Computed values

crystal & space group & functional & average atomic basin volume of sulfur from Bader analysis [Å^3] & average atomic basin volume of chlorine from Bader analysis [Å^3] \\
\hline
S2Cl2 & Fdd2 & r²SCAN+rVV10 & 24.1 & 28.8 \\